| compound | symmetry | case | theory | result | experimental value |
|---|---|---|---|---|---|
| hexagonal Na2AlBC2 | P-6m2 | pressurized to 2 GPa | GGA-PBEsol | ΔV/V0 -2.469 % | - |
| gray As | R-3m | +2.4% uniaxial strain along [1-100] | PBE+D4 | lowest q = 0 optical phonon frequency ν_opt (minus sign if imaginary) 144.4 cm^-1 | - |
| trigonal Sn7Ge3Si2 | P3m1 | ε_[1-100] = -0.8%, uniaxial | GFN1-xTB (tight binding) | strain-induced change in total energy 0.343 meV per atom; uniaxial stress σ (positive in tension) -0.422 GPa | - |
| 4H-SiC | P63mc | started as P63mc | GGA-PBEsol | heat of formation -0.27 eV atom⁻¹ | formation enthalpy = -66.6 kJ/mol (4H) |